Formula, System, Method, Remark, Thermochemical threshold energy at 0 K [eV]
reaction B(PH₃)(g) + e⁻ → B⁻(g) + PH₃(g), -, r2SCAN-D4//ωB97X-D3(BJ), not checked against measurements; a ground state's spin is unsure, 0.18
gas-phase dissociative electron attachment e⁻ + AsH2(OEt) → AsH(OEt)⁻ + H, -, r2SCAN-D4//ωB97X-D3(BJ), not checked against measurements, 1.93
dissociative attachment process e + WCl₅(OH) → Cl + WCl₄(OH)⁻ in the gas phase, -, r2SCAN-D4//ωB97X-D3(BJ), not checked against measurements, -0.44
the gas-phase dissociative ionization e⁻ + MgHEt → MgEt⁺ + H + 2 e⁻, -, B2GP-PLYP-D3(BJ)//ωB97X-D3(BJ), not checked against measurements, 9.21
dissociative ionization of gaseous WF₃Cl₃ into WF₂Cl₃ + F⁺ + 2 e⁻ by electron impact, -, B2GP-PLYP-D3(BJ)//ωB97X-D3(BJ), not checked against measurements, 21.54
gas-phase dissociative ionization e⁻ + HfCl3(OMe) → HfCl2(OMe)⁺ + Cl + 2 e⁻, -, ωB97M-V//ωB97X-D3(BJ), not checked against measurements, 12.42
dissociative ionization of gaseous SbO(OH)₂ into Sb(OH)₂ + O⁺ + 2 e⁻ by electron impact, -, PBE0-D3(BJ)//ωB97X-D3(BJ), not checked against measurements, 17.05
the gas-phase ion-pair formation e⁻ + V(OiPr) → V⁺ + OiPr⁻ + e⁻, -, B2GP-PLYP-D3(BJ)//ωB97X-D3(BJ), not checked against measurements, 8.73
AsOF₂ + F⁻ channel of DEA to gaseous AsOF₃, -, ωB97M-V//ωB97X-D3(BJ), "not checked against measurements; unsure, as CCSD(T) disagrees", 0.91
gas-phase dissociative ionization e⁻ + BCl3(PMe3) → BCl3 + PMe3⁺ + 2 e⁻, -, ωB97M-V//ωB97X-D3(BJ), not checked against measurements, 9.04
the gas-phase dissociative ionization e⁻ + Htfac → CH3C(O)CHCCF3⁺ (as loosely held pieces) + OH + 2 e⁻, parent molecule: trifluoroacetylacetone (enol), ωB97M-V//ωB97X-D3(BJ), -, 12.68
gas-phase ion-pair formation e⁻ + CH2=C=O → CHCO⁺ + H⁻ + e⁻, parent molecule: ketene, ωB97M-V//ωB97X-D3(BJ), not checked against measurements, 13.56